r2SCAN + T-matrix and Boltzmann transport gives F on Si's site in diamond cubic Si [Fd-3m] (charge +1, F relaxed off the site, no free-carrier scattering, 1e20 defects/cm³) (remark: this method missed its lab check on dopants that give free carriers; rough, as an atom is too loosely held to be harmonic) a phonon thermal conductivity at 200 K of 58.6 W/m-K, a phonon thermal conductivity at 400 K of 36.9 W/m-K and a phonon thermal conductivity at 600 K of 28.2 W/m-K.
PBE0-D3(BJ)//ωB97X-D3(BJ) gives gaseous TaClBr4 (name: tetrabromochlorotantalum) (remark: not checked against measurements) a first vertical ionization energy of 9.91 eV, an adiabatic ionization potential with rearrangement of the cation of 9.21 eV, a vertical electron affinity of 2.43 eV, an electron affinity E(optimized neutral) − E(optimized anion) of 2.69 eV and a VDE (anion) of 2.87 eV.
HSE06 gives P_Si-V_Si in zinc-blende SiGe (an ordered alloy, charge 0, spin 1/2, about C1 symmetry, nucleus: Si with 4 Ge at 2.40 to 2.41 Å, 2.41 Å from the atom with the most spin) (remark: the ground state is unsure; the isotropic part lacks core polarization) a Fermi-contact hyperfine coupling a for silicon-29 of -16.9 MHz and a ²⁹Si anisotropic HFCC A_aniso (A∥ = A_iso + 2A_aniso) of -4.82 MHz.
PBE0-D3(BJ) gives the gas-phase reaction ZnCl(OtBu) → Zn(OtBu) + Cl a bond dissociation energy at 298 K (as an enthalpy) of 432.4 kJ mol⁻¹ and an entropy change of the reaction at 298 K and 1 bar of 133 J/(mol K).
r2SCAN predicts that an O atom (of a hydroxyl; neighbours Zn at 1.96 Å (which has 5 O), Zn at 2.05 Å (4 O), In at 2.25 Å (5 O); H at 0.976 Å; 0.98 Å from the defect) at interstitial H (charge +1; as a hydroxyl; nearest metals Zn at 2.3 Å, Zn at 2.5 Å, In at 2.7 Å, Zn at 2.7 Å and In at 2.9 Å) in a-InZnO (In:Zn = 1:1) (remark: not checked against measurements; a learned potential made the glass; includes a lasting rearrangement of the glass; without the cell's charged background, about 0.2 eV higher per unit of positive charge; with the core hole its sign may differ) has an O 1s binding energy shift without final-state effects, relative to the O average in the defect-free film of 1.17 eV and an initial-state O 1s core-level binding energy shift relative to the same atom in the defect-free structure of 0.89 eV.
r2SCAN+rVV10 predicts that Gd-substituted Pbca Hf0.5Zr0.5O2 (antipolar orthorhombic), Gd/(all cations) = 6.25%, compensating O vacancy site fraction = 1.56% (in-plane lattice fixed to the polar phase's (001) plane at +3% biaxial strain, most stable orientation of this phase, one Hf15Zr15Gd2O63 special quasirandom structure) has a volume per cation of 34.72 Å^3 and a mean in-plane stress (tensile positive) of 10.2 GPa.
rev-vdW-DF2 gives Co_6/h-BN monolayer (lowest-energy isomer identified, without surface reaction) (remark: the same calculation in r2SCAN+rVV10 missed its lab check) an energy released per atom when isolated adatoms aggregate into the cluster (positive if exothermic) of 2.38 eV, a dissociation energy for loss of one atom as an isolated adatom of 3.66 eV, a per-atom energy with the bulk metal as zero of 2.23 eV, a cohesive energy per atom of the adsorbed cluster, including its bonding to the surface, vs. free atoms (positive = bound) of 2.94 eV, a fragmentation energy, N → 4 + 2 atoms, both fragments adsorbed of 4.07 eV and a fragmentation energy, N → 3 + 3 atoms, both fragments adsorbed of 4.88 eV.
r2SCAN on r2SCAN+rVV10 geometries gives one HCl molecule in methyl-terminated OSG (SiCOH) with Me/Si ≈ 0.67 (Si27C18O45H54 cell) (bottleneck of one cell, d(center–nearest atom) = 2.34 Å in the unperturbed host, guest–host d_min = 1.97 Å for H···H) (remark: not checked against measurements; the glass is a bond-switching model; one of the path's saddles is unconfirmed, so the barrier may be too low; a lower path may be missing; the top is approximate, as no saddle converged) a permeation activation energy EP (maximum along the most favorable pathway through the glass, measured from the free gas) of 0.12 eV and an activation energy for diffusion, from the most stable site to the top of the easiest path through the glass of 0.33 eV.
HISS predicts that oxygen vacancy (V_O) in a-Ga2O3 (mean over samples) (remark: a learned potential made the glass; not checked against measurements) has a thermodynamic (+2/0) level measured downwards from the conduction band minimum, with the site optimized separately for each charge state of 0.60 eV.
ωB97M-V//PBE0-D3(BJ) gives the gas-phase reaction BCl2(NC4H8) → BCl2 + NC4H8 (NC4H8: pyrrolidino) (remark: not checked against measurements) a bond dissociation energy at 298 K (as an enthalpy) of 531.6 kJ mol⁻¹, a reaction free energy at 298 K and 1 bar of 474 kJ mol⁻¹, a reaction free energy at 500 K and 1 bar of 434 kJ mol⁻¹ and a reaction free energy at 700 K and 1 bar of 394 kJ mol⁻¹.
CCSD(T)//ωB97X-D3(BJ) gives the gas-phase ion-pair dissociation e⁻ + CHCl2Br → CHClBr⁺ + Cl⁻ + e⁻ (remark: not checked against measurements) a 0 K thermochemical limit for the reaction of 7.79 eV.
r2SCAN+rVV10 gives the reaction SiHCl3(g) → SiCl3* + H* (dissociative adsorption; SiCl3 goes to the C atom and H to the Si atom) at an atom of a step's edge and the lower terrace's nearest (bare C and bare Si) on otherwise H-covered 4H-SiC(0001) with bilayer steps (2.62 nm² cell) a zero-point correction to Ea from the adsorbed state of -0.02 eV, a zero-point energy correction to the transition-state energy relative to the separated reactants of -0.02 eV, a zero-point energy correction to the adsorption energy before reaction of 0.00 eV and a ΔZPE of reaction (separated reactants → product) of 0.07 eV.